Calculated properties

Crystal, Symmetry, Functional, Remark, Excess enthalpy over a mechanical mixture of Pmm2 Mg3ZnSe3Te and Pmm2 Mg3ZnS3Te [meV per atom]
ZnMg3SeS2Te, Pmm2, PBEsol+D3(BJ), doubtful: it includes the strain energy of another functional's geometry, 7.371